DFT results

GGA-PBEsol predicts that SrMg5N2Sb2 (I4/mmm) has an arithmetic mean of the Voigt and Reuss shear moduli of 56.73 GPa, a VRH Young's modulus of 135.9 GPa, a max. Γ phonon freq. (computed cell) of 479.7 1/cm, a Poisson's ratio (Voigt–Reuss–Hill average) of 0.198, a vL (polycrystal) of 5.856 km s⁻¹ and an isotropic aggregate VS of 3.593 km s⁻¹.
GGA-PBEsol gives MgZn5S4Te2 (P3m1) an arithmetic mean of the Voigt and Reuss shear moduli of 22.42 GPa, a VRH Young's modulus of 59.90 GPa, an elastic stiffness coefficient c11 of 98.01 GPa, an elastic stiffness coefficient c12 of 42.83 GPa and an elastic stiffness coefficient c13 of 36.23 GPa.
MACE-MPA-0 (machine-learned potential) gives Mg3Ag2In (P4/mmm) an arithmetic mean of the Voigt and Reuss shear moduli of 18.93 GPa, a VRH Young's modulus of 50.22 GPa, an elastic stiffness coefficient c11 of 64.84 GPa, an elastic stiffness coefficient c12 of 42.38 GPa, an elastic stiffness coefficient c13 of 42.19 GPa and an elastic stiffness coefficient c33 of 53.12 GPa.
PET-OMat-S (machine-learned potential) gives AuCu4In (F-43m) an arithmetic mean of the Voigt and Reuss shear moduli of 26.67 GPa, a VRH Young's modulus of 74.10 GPa, an elastic stiffness coefficient c11 of 140.1 GPa, an elastic stiffness coefficient c12 of 97.28 GPa, an elastic stiffness coefficient c44 of 30.91 GPa and a Poisson's ratio (Voigt–Reuss–Hill average) of 0.389.
BEEF-vdW gives Ni2Sn (Fd-3m) an arithmetic mean of the Voigt and Reuss shear moduli of 28.53 GPa, a VRH Young's modulus of 79.32 GPa, an elastic stiffness coefficient c11 of 136.0 GPa, an elastic stiffness coefficient c12 of 112.6 GPa, an elastic stiffness coefficient c44 of 51.13 GPa and a Poisson's ratio (Voigt–Reuss–Hill average) of 0.390.
PET-OMat-S (machine-learned potential) predicts that In4P2AsSb (P3m1) has an arithmetic mean of the Voigt and Reuss shear moduli of 19.63 GPa, a VRH Young's modulus of 51.70 GPa, an elastic stiffness coefficient c11 of 74.84 GPa, an elastic stiffness coefficient c12 of 33.53 GPa, an elastic stiffness coefficient c13 of 29.24 GPa and an elastic stiffness coefficient c33 of 90.14 GPa.
GGA-PBEsol predicts that Cs2Na2OIBr (I4mm) has an arithmetic mean of the Voigt and Reuss shear moduli of 6.11 GPa, a VRH Young's modulus of 15.90 GPa, an elastic stiffness coefficient c11 of 28.87 GPa, an elastic stiffness coefficient c12 of 22.51 GPa and an elastic stiffness coefficient c13 of 2.47 GPa.
BEEF-vdW gives SrS3 (P-421m) an arithmetic mean of the Voigt and Reuss shear moduli of 19.94 GPa, a VRH Young's modulus of 50.26 GPa, an elastic stiffness coefficient c11 of 63.95 GPa, an elastic stiffness coefficient c12 of 39.64 GPa, an elastic stiffness coefficient c13 of 13.60 GPa and an elastic stiffness coefficient c33 of 59.03 GPa.
SevenNet-l3i5 (machine-learned potential) gives Hf3Ru2Ni (P4/mmm) an arithmetic mean of the Voigt and Reuss shear moduli of 33.82 GPa, a VRH Young's modulus of 95.53 GPa, an elastic stiffness coefficient c11 of 234.8 GPa, an elastic stiffness coefficient c12 of 149.6 GPa, an elastic stiffness coefficient c13 of 155.4 GPa and an elastic stiffness coefficient c33 of 248.3 GPa.
MACE-MPA-0 (machine-learned potential) predicts that Lu2Sc3AgSe8 (R3m) has an arithmetic mean of the Voigt and Reuss shear moduli of 13.36 GPa, a VRH Young's modulus of 36.98 GPa, an elastic stiffness coefficient c11 of 72.22 GPa, an elastic stiffness coefficient c12 of 42.32 GPa, an elastic stiffness coefficient c13 of 41.42 GPa and an elastic stiffness coefficient c33 of 83.06 GPa.
SevenNet-l3i5+D3(BJ) (machine-learned potential) gives Ba2CaB2Se6 (C2/m) an arithmetic mean of the Voigt and Reuss shear moduli of 12.47 GPa, a VRH Young's modulus of 33.11 GPa, a max. Γ phonon freq. (computed cell) of 727.4 1/cm, a Poisson's ratio (Voigt–Reuss–Hill average) of 0.328, a vL (polycrystal) of 3.284 km s⁻¹ and an isotropic aggregate VS of 1.661 km s⁻¹.
MACE-MPA-0 (machine-learned potential) predicts that K3Ta2BiO9 (P-3m1) has an arithmetic mean of the Voigt and Reuss shear moduli of 94.80 GPa, a VRH Young's modulus of 232.4 GPa, an elastic stiffness coefficient c11 of 262.9 GPa, an elastic stiffness coefficient c12 of 73.77 GPa, an elastic stiffness coefficient c13 of 89.09 GPa and an elastic stiffness coefficient c33 of 241.4 GPa.